First-principles data

* melilite-type Ho2Be2SiO7: r²SCAN density 6.52 g/cm^3, signed distance to the hull of all other phases (positive above) -17 meV atom⁻¹
* La3Ga5SiO14 (P3): r²SCAN density 5.73 g/cm^3, signed distance to the hull of all other phases (positive above) 1 meV atom⁻¹, energy of cohesion 5.87 eV atom⁻¹ [experimental value: La3Ga5SiO14 (Ca3Ga2Ge4O14 type, P321): density 5.7384 g/cm³ (single crystal, calculated from X-ray cell, X-ray single-crystal diffraction)]
* CrTi3Te6 (C2/m): r²SCAN density 6.05 g/cm^3, signed distance to the hull of all other phases (positive above) 28 meV atom⁻¹, energy of cohesion 3.86 eV atom⁻¹, total density of states (TDOS) at E_F 0.47 per eV per atom
* YTi2N3 (P-3m1): r²SCAN density 5.71 g/cm^3, signed distance to the hull of all other phases (positive above) 106 meV atom⁻¹, total density of states (TDOS) at E_F 0.34 per eV per atom
* TlAc3O6 (Cmc21): r²SCAN density 8.87 g/cm^3, signed distance to the hull of all other phases (positive above) -22 meV atom⁻¹, energy of cohesion 5.90 eV atom⁻¹
* TiNb5C5 (C2/m): r²SCAN density 7.26 g/cm^3, signed distance to the hull of all other phases (positive above) 31 meV atom⁻¹, energy of cohesion 7.53 eV atom⁻¹, total density of states (TDOS) at E_F 0.33 per eV per atom
* wurtzite AlN (P63mc): r²SCAN density 3.27 g/cm^3, signed distance to the hull of all other phases (positive above) -1623 meV atom⁻¹, energy of cohesion 5.82 eV atom⁻¹ [experimental value: density 3.26 g/cm³ (2H), cohesive energy 1113 kJ/mol (heats of formation)]
* Ba3ThTe7 (Imm2): r²SCAN+rVV10 density 6.05 g/cm^3, signed distance to the hull of all other phases (positive above) 27 meV atom⁻¹, energy of cohesion 4.34 eV atom⁻¹
* YMn6Ge6 (P6/mmm): r²SCAN density 7.49 g/cm^3, signed distance to the hull of all other phases (positive above) 36 meV atom⁻¹, energy of cohesion 3.88 eV atom⁻¹, total density of states (TDOS) at E_F 0.26 per eV per atom
* Ca3V2O8 (calcium orthovanadate) (C2/m): r²SCAN density 3.46 g/cm^3, signed distance to the hull of all other phases (positive above) 0 meV atom⁻¹, energy of cohesion 6.02 eV atom⁻¹ [experimental value: Ca3V2O8 (II, trigonal, R3c): density 3.172 g/cm³]
* BaBi2O4 (C2/m): r²SCAN+rVV10 density 7.78 g/cm^3, signed distance to the hull of all other phases (positive above) -11 meV atom⁻¹, energy of cohesion 4.52 eV atom⁻¹
* Ca2Pb3Bi3 (Pmmm): r²SCAN density 9.06 g/cm^3, signed distance to the hull of all other phases (positive above) 59 meV atom⁻¹, energy of cohesion 2.84 eV atom⁻¹, total density of states (TDOS) at E_F 0.53 per eV per atom
* Ba4ZnO (Immm): r²SCAN density 4.73 g/cm^3, signed distance to the hull of all other phases (positive above) 127 meV atom⁻¹, energy of cohesion 2.95 eV atom⁻¹, total density of states (TDOS) at E_F 0.76 per eV per atom
* MgBeSn2Sb4 (I-4): r²SCAN+rVV10 density 5.09 g/cm^3, signed distance to the hull of all other phases (positive above) 31 meV atom⁻¹, energy of cohesion 3.06 eV atom⁻¹
* Cs2NaInCl6 (Fm-3m): r²SCAN density 3.46 g/cm^3, signed distance to the hull of all other phases (positive above) -18 meV atom⁻¹, energy of cohesion 3.24 eV atom⁻¹
* chalcopyrite magnesium silicon phosphide: r²SCAN+rVV10 density 2.29 g/cm^3, signed distance to the hull of all other phases (positive above) -78 meV atom⁻¹, energy of cohesion 3.95 eV atom⁻¹ [experimental value: density 2.296 g/cm³ (chalcopyrite, X-ray)]